| Formula | Space group | System | Functional | Remark | Result |
|---|---|---|---|---|---|
| TiMnCo4Zn2 | P4/mmm | double counting: fixed, bands: r2scan, kelvin: 600 | r2SCAN+DMFT at 600 K with a fixed double counting, paramagnetic, with an assumed rate for phonons | sensitive to the assumed scattering | paramagnetic DMFT Seebeck coefficient at 600 K -2 μV K⁻¹ |
| Ni2CrWO8 | P2 | (010) surface | r²SCAN | may be polar | γ_surf 0.61 J/m² |
| MgNi₄P₃ | P4/mmm, #123 | - | r²SCAN | - | modulus of rigidity 57 GPa; modulus of elasticity in tension 152 GPa |
| HfTi₂O₆ | Pbcn, #60 | - | HSE | - | formation energy per atom -3.31 eV atom⁻¹ |
| LiSiS | R-3m | - | r2SCAN+D4 | - | B0 53 GPa |
| HfNb₃S₈ | P2/m, #10 | - | r2SCAN, from the optical spectrum | - | free-carrier plasma frequency ωp 2.66 eV |
| La₂AuGe₃ | P6̄m2, #187 | - | r²SCAN | - | net magnetic moment μ 0.00 μ_B/atom |
| CdMn3SeS3 | P3m1 | - | r²SCAN | - | V/N 23.2 Å³ per atom |
| HoNiC₂ | Amm2, #38 | (1 0 2) slab, ISPIN = 1 | r²SCAN | - | γ_surf 1.73 J/m² |
| rock-salt bismuth monoselenide | - | (1 1 0) slab | r²SCAN | - | work function Φ 4.41 eV |
| magnesium orthovanadate | Cmce, #64 | - | r²SCAN | - | phononic thermal conductivity κph parallel to the crystallographic a axis at 300 K from the BTE at the r2SCAN level 9.27 W/m·K; b-axis κl at T = 300 K obtained by solving the BTE with the r²SCAN functional 8.65 W/m·K; lattice thermal conductivity κL in the c direction at 300 K from the phonon BTE with the r2SCAN functional 10.59 W/m·K; phonon mean free path at 50% cumulative lattice thermal conductivity at 300 K (BTE, r2SCAN) 50.9 nm; κL (avg., isotopically pure, 300 K, r2SCAN-BTE) 9.55 W/m·K; four-phonon scattering fraction for heat-carrying modes at 300 K from the Boltzmann transport equation with r2SCAN 3.4 % |
| YMgAl | P63/mmc | - | GGA-PBEsol | - | formation energy per atom -0.28 eV atom⁻¹ |
| Ni₄Nb₂O₉ | P3̄c1, #165 | - | r2SCAN+U | - | modulus of rigidity 71 GPa; modulus of elasticity in tension 188 GPa |
| AgZn2GaSe4 | P-42m | - | r²SCAN | - | net magnetic moment μ 0.00 μ_B/atom |
| Ag₃Mg₂AuGe₂Te₈ | P4̄, #81 | - | HSE | - | computed band-gap energy 0.92 eV |
| BaSr₈La₃O₁₂ | P4/mmm, #123 | - | r2SCAN, from the optical spectrum | - | free-carrier plasma frequency ωp 3.54 eV |